A Pt-for-Ga substitution in zinc-blende gallium arsenide (charge state -1) was studied in r²SCAN (remark: rough, as its electronic state depends on the k-points), where its distance from Pt to As (the 3 nearest As) equals 2.41 Å and its distance from Pt to As (the 4th nearest As) equals 2.43 Å.